Calculations on the LiTlHgTe₂ (110) surface (space group No. 12) (8.6-Å-thick slab) with r2SCAN+SOC yield an electron affinity of 3.6 eV.

With DFT (r2SCAN), we obtain for aluminum at the nickel position (Al_Ni) in Ta₅Ni₄P₄ (space group No. 2) (site fraction 1/8) a substitution energy of 0.9 eV.

With DFT (PBEsol), we obtain for Sn₂Te₅ (space group No. 12) a bulk modulus of 18 GPa.

With BEEF-vdW, we obtain for the (10-10) surface of Nb2PtAl3 (space group P63/mmc) (4.5 Å film) a work function of 4.3 eV.

Calculations on B substituting for C (site 2 of 2) in Rb2PtC4N4 (space group C2/c) (1 in 16) with r2SCAN+D3(BJ) yield a computed widest gap near the Fermi level of 1.786 eV and a computed gap between filled and empty levels of 0.521 eV.

Calculations on the (110) surface of MoCu (space group P4/mmm) (9.1 Å film) with DFT (r2SCAN) yield a work function of 4.3 eV.

With v2-sregTM, we obtain for the Mg₂Pt₄Pd₂B (101) surface (space group No. 139) (18.6-Å-thick slab) a work function of 5.0 eV.

With WC, we obtain for La₃AuGa₂ (space group No. 123) (remark: doubtful: it includes the strain energy of another functional's geometry) an energy of formation of -0.6 eV/atom.